{"formula": "wolframite-type MnMoO4", "sg": "P2/c", "case": "temperature: 300, mass of: Mn, mass: 96.0", "xc": "Boltzmann equation in PET-OMat, on a structure that the potential relaxed and DFT didn't, with Mn's mass set to 96", "remark": "without scattering by spins", "κ_ph,b (300 K, BTE with an ML potential, modified mass for one atomic species) [W m-1 K-1]": 2.29, "MLIP-based κ_ph parallel to c at 300 K from the Peierls–Boltzmann equation, with one element assigned a different atomic mass [W m-1 K-1]": 5.95}